Computed values

## pristine molybdenum (110) substrate, surface Mo atom (bonded to 10 Mo, and to O and N of the adsorbate; 0.1 Å above the adsorbate-free surface's top heavy atom) beside reacted N2O (split into N2 (on Mo) and O (on Mo)), θ = 0.89 nm⁻²
r²SCAN on r²SCAN+rVV10 geometries results
remark: other products may be lower
Bader effective charge of molybdenum in the ground state: 0.62 e
QTAIM charge of Mo in the presence of the core hole, including the hole's charge: 0.18 e